r2SCAN+rVV10 gives SiH3(NEt2) adsorbed on Ru(0001), with a full layer of H in fcc hollows (coverage 0.99 × 10¹⁴ cm⁻², molecular state) an adsorbate charge state from Bader charge analysis (net charge, electron gain negative) of 0.28 e and an adsorption-induced work function change of -1.05 eV.

r2SCAN+rVV10 gives HfF$_{4}$ adsorbed at the bare (110) facet of RuO$_{2}$ (coverage 0.85 × 10¹⁴ cm⁻², molecular state) (remark: the slab's magnetism is unchecked; the slab's magnetism is probably much exaggerated) an adsorbate charge state from Bader charge analysis (net charge, electron gain negative) of 0.01 e, an adsorption-induced work function change of 1.23 eV and an absolute Hirshfeld spin moment of the adsorbate of 0.05 μB.